- bare (111)-oriented copper surface, ordered monolayer of the phosphonic acid C6H6F9O3P (R-PO(OH)2 → RPO3H* + ½ H2, R = 1H,1H,2H,2H-perfluorohexyl), molecular coverage 3.04 nm⁻², 1 per periodic cell: rev-vdW-DF2 (remark: this kind of calculation missed its lab check) monolayer thickness (from the uncoated surface's top atom to the molecules', not counting H) 9.6 Å
- H-passivated Si(111) slab, one H per top Si atom, with 1.7 H per square nanometre adsorbed on it, 1.15 nm² slab cell: r2SCAN+rVV10 (remark: a rebuilt layer, which a real surface needn't reach; this method missed its lab check on level shifts) shift of the vacuum level from the unmodified surface (against the potential deep in the slab) 0.13 eV
- W (110), bare, reaction Mo(NtBu)2(NMe2)2 → Mo(NtBu)(NMe2)2* + NtBu* (Mo(NtBu)2(NMe2)2 = bis(tert-butylimido)bis(dimethylamido)molybdenum) at a full inhibitor layer of (dimethylamino)trimethylsilane (bound by SiMe3(NMe2) → SiC5H14N* + ½ H2; 2.0 per nm²), in-plane cell area 1.48 nm²: rev-vdW-DF2//r2SCAN+rVV10 (remark: not checked against measurements; from a constrained structure, not a true saddle; its electronic state is in doubt; the inhibitors move aside, over an unknown barrier) transition-state energy (relative to the separated reactants) 5.34 eV, activation barrier (from the adsorbed state) 5.93 eV, shift of the transition-state energy by the inhibitor (inhibited less uninhibited surface, each at its best site) 9.79 eV
- a-InGaZnO4 at a low density of 5.24 g/cm³, In atom (bonded to 5 O; 3.65 Å from the defect) at an O vacancy (charge +2; the missing O was bonded to 2 In and 2 Zn; nearest metals Zn at 2.3 Å, In at 2.5 Å, Zn at 3.1 Å, Ga at 3.3 Å and In at 3.3 Å): r2SCAN (remark: such values missed their lab check, which had only other elements; a learned potential made the glass) quadrupole coupling C_Q of ¹¹⁵In -131 MHz, field-gradient asymmetry η 0.60
- bond scission in cyclo[C(CH2CH3)(SiH2)CHCHCHCH]* giving (EtCp)* and SiH2* on the Ni-terminated (100) facet of δ-Ni2Si (cell edges b < a < c): harmonic transition-state theory on rev-vdW-DF2 (remark: this method missed its lab check on barriers) log10 of the forward rate constant in s⁻¹ (200 °C) 3.8, log10 of the forward rate constant in s⁻¹ (300 °C) 5.6, log10 of the forward rate constant in s⁻¹ (400 °C) 6.9, log10 of the backward rate constant in s⁻¹ (300 °C, per site at unit coverages) 3.7
- CH_Se in free-standing monolayer 1T-PtSe2: HSE06 (remark: a hybrid suits the metal reservoir poorly; a lower bound, as the guest's own compounds aren't counted; not checked against measurements) formation energy when neutral (Pt-rich, with C from graphite and H from H2 gas) 2.58 eV, formation energy when neutral (Se-rich, with C from graphite and H from H2 gas) 3.36 eV
- intermediate in the gas-phase ligand metathesis TiI4 + Al(CH3)3 → Ti(CH3)I3 + Al(CH3)2I, singlet state, after bond formation but before bond cleavage: PBE0-D3(BJ)//ωB97X-D3(BJ) (remark: not checked against measurements) enthalpy at 298 K relative to the separated reactants -31.2 kJ/mol
- zinc-blende Si0.5Ge0.5, V_{Ge} center, chemically ordered alloy, total spin moment of 0 μ_B in the 0 charge state and 1 μ_B in the -1 charge state: r2SCAN (remark: the same atoms are lower as another defect; the spin is unsure; such values missed their lab check) emission width at 0 K (electron capture at charge 0) 0.04 eV, emission width at 0 K (hole capture at charge -1) 0.06 eV
- slab model of the orthorhombic Pca21 HfO2 (101) surface (free-standing, 8 cation layers), polar axis: c, cell: 1x2 (73 Å²), adsorbates: OH⁻ (positive face) and H⁺ (negative face), pairs per cell: 1: LDA on r2SCAN+rVV10 geometries (remark: not checked against measurements; includes the effect of the field from its faces' net charge) excess energy per surface area (mean of both faces, relative to the crystal and free H2O at 0 K) 1.773 J/m², energy relative to the bulk monoclinic (P21/c) phase and free H2O at 0 K 552.0 meV per cation, energy change from the bare film (per pair of charges put on the faces, taking up H2O, negative if favorable) -3.936 eV
- the reaction Nb(CH3O)2* + H* → Nb(CH3O)* + CH3OH* on Si-terminated NbSi2(10-12): optB88-vdW//rev-vdW-DF2 (remark: this method puts whole depositions too far uphill) reaction energy (each species adsorbed separately) 1.03 eV
- amorphous In-Ga-O with In:Ga = 1:1, In atom (with a share of the trapped electrons; neighbours O at 2.09, 2.10, 2.19 and 2.21 Å; nearest metal Ga at 2.97 Å; 1.91 Å from the defect) at an O vacancy (charge 0; the missing O was bonded to 2 In and 1 Ga; nearest metals Ga at 1.7 Å, In at 1.9 Å, In at 2.0 Å, Ga at 3.7 Å and In at 3.7 Å): r2SCAN (remark: such values missed their lab check, which had only other elements; a learned potential made the glass; the structure isn't a minimum in HSE06) quadrupole coupling C_Q of ¹¹⁵In 216 MHz, field-gradient asymmetry η 0.57
- second transition structure along the aqueous reaction pathway for F⁻-mediated Ge–Sn scission in GeSn modeled as a GeF3-SnH3 cluster, 3 further explicit waters, etchant at 1 mol/L, associative path; at this point: Ge-O forms: B3LYP-D4/C-PCM Ge-Sn distance (bond to the leaving group) 2.626 Å, magnitude of the imaginary frequency 50 cm-1, Ge-O distance (forming bond) 2.722 Å, angle between the forming bond and the bond to the leaving group 80 degrees
- α-quartz silicon(IV) oxide, O_{i}–O_{i} complex, charge -1, spin 1/2, about C1 symmetry, nucleus: O with 2 Si at 1.61 to 1.64 Å, 2.42 Å from the atom with the most spin: HSE06 principal ¹⁷O hyperfine value (smallest in size) 2.70 MHz, principal ¹⁷O hyperfine value (middle in size) 2.81 MHz, principal ¹⁷O hyperfine value (largest in size) -9.55 MHz, core-polarization part of the isotropic ¹⁷O hyperfine coupling 2.91 MHz
- pair of neutral Li and Ar atoms in vacuum, spin treatment: unrestricted, state: lowest found: scalar-relativistic Hartree-Fock (remark: unlike r2SCAN's) net number of unpaired spins (0.05 Å apart) 1, net number of unpaired spins (0.07 Å apart) 1
- reaction MoCp2* + O* → Mo(cyclo[CCHCHCHCH])(Cp)* + OH* on Mo(111): harmonic transition-state theory on optB88-vdW//rev-vdW-DF2 (remark: the same calculation in rev-vdW-DF2 missed its lab check on barriers) log10 of the forward rate constant in s⁻¹ (200 °C, per site at unit coverages) 2.5, log10 of the forward rate constant in s⁻¹ (300 °C, per site at unit coverages) 4.4, log10 of the forward rate constant in s⁻¹ (400 °C, per site at unit coverages) 5.7
- a single Ti adatom on bare TiC(100): r2SCAN+rVV10 distance to the nearest C atom (at the easiest hop's saddle) 1.87 Å, height above the clean surface's outermost atom (at the easiest hop's saddle) 1.88 Å, Bader charge (at the easiest hop's saddle) 0.86 e, magnitude of its Hirshfeld spin moment (at the easiest hop's saddle) 1.63 μB
- a-In–Ga–Zn–O with cation ratio In:Ga:Zn = 4:2:3, O atom (bonded to 3 In and 1 Zn; 3.11 Å from the defect) at an O vacancy (charge +2; the missing O was bonded to 2 In, 1 Ga and 1 Zn; nearest metals Ga at 2.0 Å, In at 2.1 Å, In at 2.5 Å, Zn at 2.6 Å and Zn at 3.2 Å): r2SCAN (remark: such values missed their lab check; a learned potential made the glass) quadrupole coupling C_Q of ¹⁷O -1.71 MHz, field-gradient asymmetry η 0.53
- Si dangling bond (backed by two Si and one O) with P in place of the Si near the interface of HfO2 on Si(001), bottom interface Si(001)/HfO2, no. 2, 0.6 Å on the Si side: TASK (remark: one site in one model; one charge is only metastable; the same calculation in HSE06 missed its lab check) transition level above valence band of Si (+1/0) -0.70 eV
- pre-reactive complex in the gas-phase reaction of TiBr4 with (CH3)2NNH2 forming Ti(CH3N(CH3)NH)Br3 and HBr, singlet state: ωB97X-D3(BJ) Ti-Br distance (bond that the reaction breaks) 2.44 Å, Ti-Br Mayer bond order (bond that the reaction breaks) 0.97, H-N distance (bond that the reaction breaks) 1.01 Å, H-N Mayer bond order (bond that the reaction breaks) 0.93, Ti-N distance (bond that the reaction forms) 2.19 Å, Ti-N Mayer bond order (bond that the reaction forms) 0.84
- bare, unpassivated (-111) surface of the monoclinic polymorph of ZrO2, O atom (in CHO2; bonded to C, and to Zr of the surface; one of 2 alike) of reacted HCOOH (split into CHO2 (on Zr) and H (on O)), surface coverage 0.75 nm⁻²: PBEsol ΔSCF on r2SCAN+rVV10 geometries (remark: its lab check passed, but had no case like this; other products may be lower) core-level O 1s binding energy (from the vacuum level of the adsorbate-free surface, calibrated to one measured line) 537.48 eV, core-level O 1s binding-energy shift (relative to the substrate's own line) 2.14 eV
- freestanding (101)-oriented tetragonal Hf0.5Zr0.5O2 (P42/nmc) thin film with a thickness of 6 cation layers, indexed on a 3.6 × 3.6 × 5.2 Å cell, Hf and Zr in alternate planes, bare, doped with 1 Si for Hf per 45 Å² cell, dopants in the middle layers: r2SCAN on r2SCAN+rVV10 geometries (remark: not checked against measurements) solution energy (taking up α-cristobalite and giving off monoclinic HfO2) 0.821 eV per Si, magnitude of the change on doping in the vacuum-level step 0.08 eV
- atomic hydrogen adsorbed as a layer on Si-terminated Mo3Si(110), slab cell with a surface area of 1.35 nm²: rev-vdW-DF2 (remark: lies above a mixture of thinner and denser layers in rev-vdW-DF2) work function (11.8 per nm²) 4.84 eV, mean Bader charge per adsorbate (11.8 per nm²) -0.41 e
- cuprite (red copper oxide), As_{Cu} center, chemical potentials referenced to the elemental phases: HSE06 (remark: not checked against measurements) formation energy with Fermi level in mid gap 1.84 eV, most stable charge with Fermi level in mid gap 0.00 e, formation energy with Fermi level at valence band top (charge +1) 1.44 eV, formation energy with Fermi level at valence band top (charge 0) 1.84 eV, formation energy with Fermi level at valence band top (charge -1) 3.37 eV, formation energy with Fermi level at valence band top (charge -2) 5.17 eV
- 3C-SiC (F-43m), interstitial B, charge +3, no free-carrier scattering, 1e20 defects/cm³, 300 K, relaxation-time approximation: r2SCAN + T-matrix and Boltzmann transport (remark: this method missed its lab check on dopants that give free carriers; the defect's scattering is probably a little low; may not be converged in the phonon mesh) phonon frequency (below which 50% of the heat is carried) 3.8 THz, phonon mean free path (below which 50% of the heat is carried) 1100 nm